| Formula | Symmetry | Method | Remark | Energy of mixing from HfCl4 and ZrCl4 in the P2/c structure [meV/atom] |
|---|---|---|---|---|
| ordered Hf0.5Zr0.5Cl4 | P2 | vdW-DF-C09 | doubtful: it includes the strain energy of another functional's geometry | -0.173 |